First-principles data

LDA run on titanium dioxide [I4_1/amd] finished: structural energy difference relative to the P63/mmc form = 0.32 meV/atom
HSE run on IrSb [P6_3mc] (remark: doubtful: it includes the strain energy of another functional's geometry) finished: structural energy difference relative to the P63/mmc form = 536.4 meV/atom
BLYP run on N2TeZr2 [P-3m1] (remark: doubtful: it includes the strain energy of another functional's geometry) finished: structural energy difference relative to the P63/mmc form = 5.14 meV/atom
LDA run on CaCuAs [P4/nmm] (remark: doubtful: it includes the strain energy of another functional's geometry) finished: structural energy difference relative to the P63/mmc form = 60.25 meV/atom
r2SCAN+D3(BJ) run on alpha-N [Pa-3] finished: structural energy difference relative to the P63/mmc form = -10.17 meV/atom
LDA run on wurtzite mercury selenide [P6_3mc] finished: structural energy difference relative to the P63/mmc form = -103.8 meV/atom
HSE run on ordered ScAs0.5Sb0.5 [R-3m] (remark: doubtful: it includes the strain energy of another functional's geometry) finished: structural energy difference relative to the P63/mmc form = 12.44 meV/atom
rSCAN run on CGaRe2 [P-6m2] (remark: doubtful: it includes the strain energy of another functional's geometry) finished: structural energy difference relative to the P63/mmc form = -159.3 meV/atom
PET-OMAD-S (machine-learned potential) run on CuSr [I4/mmm] finished: structural energy difference relative to the P63/mmc form = 106.5 meV/atom
MACE-MPA-0 (machine-learned potential) run on Pt2Sn3 [P2_1/m] finished: structural energy difference relative to the P63/mmc form = 47.25 meV/atom
TPSS run on BaSn [P4/mmm] (remark: doubtful: it includes the strain energy of another functional's geometry) finished: structural energy difference relative to the P63/mmc form = -92.62 meV/atom
LDA run on cubic strontium chloride finished: structural energy difference relative to the P63/mmc form = -138.6 meV/atom
WC run on SrPd2In [Pmmn] (remark: doubtful: it includes the strain energy of another functional's geometry) finished: structural energy difference relative to the P63/mmc form = 4.10 meV/atom
PBEsol+SOC run on Mn3Sn [Pm-3n] (remark: not the ground state; doubtful: it includes the strain energy of another functional's geometry) finished: structural energy difference relative to the P63/mmc form = 79.47 meV/atom
r²SCAN run on wurtzite zinc telluride finished: structural energy difference relative to the P63/mmc form = -217.8 meV/atom
HSE run on V2AlC [R3m] (remark: doubtful: it includes the strain energy of another functional's geometry) finished: structural energy difference relative to the P63/mmc form = 9.74 meV/atom
vdW-DF3-opt1 run on Hf2N2Se [P-3m1] finished: structural energy difference relative to the P63/mmc form = 14.58 meV/atom
HSEsol run on AlMg2Zn [P4mm] (remark: doubtful: it includes the strain energy of another functional's geometry) finished: structural energy difference relative to the P63/mmc form = -34.09 meV/atom
GFN1-xTB (tight binding) run on face-centered cubic palladium finished: structural energy difference relative to the P63/mmc form = -14.10 meV/atom
RPA@r2SCAN run on B3 hafnium nitride finished: structural energy difference relative to the P63/mmc form = 311.9 meV/atom
LDA run on Rh3W [I4/mmm] (remark: doubtful: it includes the strain energy of another functional's geometry) finished: structural energy difference relative to the P63/mmc form = 51.88 meV/atom
HSE run on B1-molybdenum mononitride (remark: doubtful: it includes the strain energy of another functional's geometry) finished: structural energy difference relative to the P63/mmc form = 480.9 meV/atom
TPSS run on chromium nitride [P-6m2] (remark: doubtful: it includes the strain energy of another functional's geometry) finished: structural energy difference relative to the P63/mmc form = 21.00 meV/atom
PBEsol+D3 run on BiCaCu [F-43m] (remark: doubtful: it includes the strain energy of another functional's geometry) finished: structural energy difference relative to the P63/mmc form = 3.91 meV/atom
RPA@r2SCAN run on lithium peroxide [F-43m] finished: structural energy difference relative to the P63/mmc form = 634.0 meV/atom
LDA run on AuSn [R-3m] (remark: doubtful: it includes the strain energy of another functional's geometry) finished: structural energy difference relative to the P63/mmc form = 63.01 meV/atom
LDA run on Bi2CaTl2 [Cmcm] (remark: doubtful: it includes the strain energy of another functional's geometry) finished: structural energy difference relative to the P63/mmc form = -137.2 meV/atom
OFR2 run on Co3Si [Cmcm] (remark: doubtful: it includes the strain energy of another functional's geometry) finished: structural energy difference relative to the P63/mmc form = -82.99 meV/atom
LDA run on calcium hydride [Fm-3m] finished: structural energy difference relative to the P63/mmc form = 16.16 meV/atom
SCAN run on CaGeHg [Pnma] (remark: doubtful: it includes the strain energy of another functional's geometry) finished: structural energy difference relative to the P63/mmc form = 22.10 meV/atom
LDA run on palladium monotelluride [F-43m] (remark: doubtful: it includes the strain energy of another functional's geometry) finished: structural energy difference relative to the P63/mmc form = 299.8 meV/atom